{"formula": "monoclinic ZnTeO4", "sg": "P2/c", "xc": "r2SCAN", "heat of formation [eV per atom]": -1.25}
{"formula": "ZrNbAl3Ga", "sg": "R3m", "xc": "HSE06", "heat of formation [eV per atom]": -0.48}
{"formula": "cubic Hf3NbC4", "sg": "Pm-3m", "xc": "MS-PBEl", "heat of formation [eV per atom]": -0.90}
{"formula": "triclinic Rb3LuBrCl5", "sg": "P1", "xc": "HSE06", "heat of formation [eV per atom]": -2.24}
{"formula": "cubic ScMnRhPt", "sg": "F-43m", "xc": "PBEsol", "heat of formation [eV per atom]": -0.65}
{"formula": "HfAuLi2", "sg": "F-43m", "xc": "vdW-DF3-opt2", "heat of formation [eV per atom]": -0.19}
{"formula": "rhombohedral ordered Ge0.125Si0.875C", "sg": "R3m", "xc": "PBEsol", "heat of formation [eV per atom]": -0.19}
{"formula": "tetragonal PbNbNO2", "sg": "I4cm", "xc": "LAK", "remark": "doubtful: it includes the strain energy of another functional's geometry", "heat of formation [eV per atom]": -1.81}
{"formula": "rhombohedral KClF2", "sg": "R-3m", "xc": "SevenNet-l3i5 (machine-learned potential)", "heat of formation [eV per atom]": -1.70}
{"formula": "monoclinic ordered Sn0.5Ge0.5Se2", "sg": "C2/m", "xc": "BEEF-vdW", "heat of formation [eV per atom]": -0.20}
{"formula": "rhombohedral Ta2GaGe", "sg": "R3m", "xc": "AM05", "remark": "doubtful: it includes the strain energy of another functional's geometry", "heat of formation [eV per atom]": -0.11}
{"formula": "trigonal RbMgSbI6", "sg": "P312", "xc": "PBEsol", "heat of formation [eV per atom]": -1.03}